Calculated properties

[transition-state theory on optB88-vdW//r²SCAN+rVV10] methylated amorphous SiO2 with 2.8 Si-CH3/nm² and 1.4 OH/nm² (model of SiOCH), reaction O-[C4H12NSi]* + CoCp2 → O-Co(C5H5)* + [C4H12NSi]C5H5 (CoCp2 = bis(cyclopentadienyl)cobalt) at a full inhibitor layer of bis(dimethylamino)dimethylsilane (bound by SiMe2(NMe2)2 + H* → SiC4H12N* + C2H7N; 0.7 per nm²), in-plane cell area 1.45 nm², pressure of the gas 10 Pa (remark: not checked against measurements; from a constrained structure, not a true saddle; one patch of a glass that a learned potential made; the slab may have a lower form; with estimated vibrations): log10 of the rate constant of the reaction from the adsorbed state in s⁻¹ (250 °C) = -30.3
[transition-state theory on optB88-vdW//r²SCAN+rVV10] amorphous Si3N4 with 4.3×10¹⁴ cm⁻² NH2 and 4.3×10¹⁴ cm⁻² NH, reaction [C4H10N]H* + Ru(EtCp)2 → [C4H10N]Ru(EtCp)* + EtCpH (Ru(EtCp)2 = bis(ethylcyclopentadienyl)ruthenium) at a full inhibitor layer of butylamine (bound by BuNH2 → C4H11N*; 1.7 per nm²), in-plane cell area 1.16 nm², pressure of the gas 10 Pa (remark: not checked against measurements; a spectator ligand has slipped on or left its metal; an unconfirmed saddle; its edge-sharing tetrahedra may be unusually reactive; one patch of a glass that a learned potential made; other bonds change too; the slab has a lower form; with estimated vibrations): log10 of the rate constant of the reaction from the adsorbed state in s⁻¹ (250 °C) = -18.9
[transition-state theory on optB88-vdW//r²SCAN+rVV10] clean Ru(0001), reaction [C5H14NSi]* + Ta(NMe2)5 → NMe2* + [C5H14NSi]Ta(NMe2)4* (Ta(NMe2)5 = pentakis(dimethylamido)tantalum) at a full inhibitor layer of (dimethylamino)trimethylsilane (bound by SiMe3(NMe2) → SiC5H14N* + ½ H2; 1.9 per nm²), less one molecule per cell,, in-plane cell area 1.57 nm², pressure of the gas 10 Pa (remark: not checked against measurements; from a constrained structure, not a true saddle; with estimated vibrations): log10 of the rate constant of the reaction from the adsorbed state in s⁻¹ (250 °C) = -23.6